Compound & Symmetry & Functional & First-neighbor distance r(Au–Sn) [Å] & First-neighbor distance r(Ba–Sn) [Å] \\
\hline
orthorhombic BaAuSn$_2$ intermetallic & Cmcm, No. 63 & r²SCAN & 2.83 & 3.49 \\